According to HSE06 hybrid DFT, Hf2FePtSb2 in I-42d has a calculated band gap E_g of 1.7 eV.
According to MS0, the (110) surface of PdNi2Al3 in P4/mmm (8.2 Å film) (remark: doubtful: it includes the strain energy of another functional's geometry) has a surface energy of 1.7 J m⁻².
At the r2SCAN meta-GGA level, Lu substituting for Pt in PtCu3 in Pm-3m (1 in 8) shows a unit cell dimension a of 3.710 Å, an average nearest-neighbor distance at the 12-coordinate dopant site of 2.689 Å and an atomic volume change ΔΩ/Ω_0 of 2.205 %.
At the PET-MAD-S 1.6 (machine-learned potential) level, a neutral Hf interstitial in rhombohedral Y5Hf3N8 in R-3m (32-atom cell, from the pure elements) shows an E_form of 11.8 eV.
At the r2SCAN meta-GGA level, the (001) surface of RuGa2 in Fddd (13.0 Å film) shows an average nearest-neighbour interatomic distance of 2.549 Å, a film thickness measured between the outermost atomic centers of 11.05 Å and a shortest interatomic distance d_min of 2.492 Å.
According to DFT (PBEsol), monoclinic KCaBrI2 (010) in P21/m (9.1 Å film) has an E_vac − E_CBM of 2.3 eV.
According to HSE12s+SOC, orthorhombic NbCo in Pmma has a calculated band gap E_g of 0.0 eV.
According to HSE06 hybrid DFT, orthorhombic La4SSe5 in Immm has a calculated band gap E_g of 1.4 eV.
According to MACE-MPA-0 (machine-learned potential), a neutral vacant O site (site 2 of 4) in orthorhombic TiSi3O8 in Pmmm (36-atom cell, from the pure elements) has an E_form of 5.9 eV.
According to DFT (PBEsol), a Co dopant on an Al site (6-fold site) in trigonal Pt2Al3 in P-3m1 (1 in 18) has a ΔE_sub of 2.4 eV.
According to DFT (PBEsol), an Al dopant on a Zn site (site 2 of 2) in tetragonal MgZn7O8 in I-4m2 (1 in 14) has a unit cell dimension a of 6.451 Å, a lattice constant c of 9.096 Å, an average nearest-neighbor distance at the 4-coordinate dopant site of 1.805 Å and an atomic volume change ΔΩ/Ω_0 of -0.116 %.
At the AM05 level, monoclinic Ge11SiC4 in Pm shows a calculated energy gap between occupied and unoccupied states of 0.000 eV.
At the r2SCAN meta-GGA level, a neutral Rb-on-K antisite in elpasolite Rb2KNiF6 (40-atom cell, from the pure elements) shows an E_form of -0.1 eV.
According to HSE06 hybrid DFT, cubic In3Se4 in Fd-3m has a mean atomic volume of 28 Å3/atom.
According to rev-vdW-DF2, a neutral Se interstitial in trigonal HfPt4Se10 in P-3m1 (45-atom cell) has a mean density of states in a window of roughly ±0.4 eV centred on E_F of 0.224 states/eV per atom.
At the HSE06 hybrid DFT level, a (110) film of Pd8In (about 12 Å thick ({100} on the underlying cubic axes), with Cu for the outermost Pd) shows a mean density of states in a window of roughly ±0.2 eV centred on E_F of 0.351 states/eV per atom.